Computed values

PBEsol gives cubic ScN in Fm-3m, cubic (same cell size and shape as TiN) a density of states within about 0.2 eV of the Fermi level of 0.048 states/eV per atom.